zinc-blende GaAs (F-43m), vacancy on As's site, charge +1 / DFT (PBEsol) (remark: a lower structure may have been missed; this charge state may not be the stable one) / radial distance r from the vacancy site to each of the 2 nearest Ga atoms: 2.01 Å / distance from the vacancy site to the 3rd–4th closest Ga atoms: 2.86 Å
ZnInGaO4 (R3m), vacancy on O's site, ordered model, (3 Ga + 1 Zn)-coordinated O site, neutral / HSE06 hybrid DFT (remark: its small supercell probably lowers the symmetry; a lower structure may have been missed; this charge state may not be the stable one) / radial distance r from the vacancy site to each of the 3 nearest Ga atoms: 1.81 Å / distance from the vacancy to the nearest Zn atom: 2.62 Å
zinc-blende GaP, P vacancy, in the q = +3 charge state / HSE06 hybrid DFT (remark: a lower structure may have been missed; this charge state may not be the stable one) / radial distance r from the vacancy site to each of the 4 nearest Ga atoms: 2.89 Å
α-Ga2O3 (R-3c), O vacancy, in the q = +2 charge state / r2SCAN meta-GGA (remark: a lower structure may have been missed; this charge state may not be the stable one) / radial distance r from the vacancy site to each of the 2 nearest Ga atoms: 2.21 Å / distance from the vacancy site to the 3rd–4th closest Ga atoms: 2.24 Å
wurtzite GaN (P63mc), vacancy on N's site, charge +3 / r2SCAN meta-GGA (remark: a lower structure may have been missed; this charge state may not be the stable one) / radial distance r from the vacancy site to each of the 3 nearest Ga atoms: 2.35 Å / vacancy–Ga distance (4th nearest Ga atom): 2.44 Å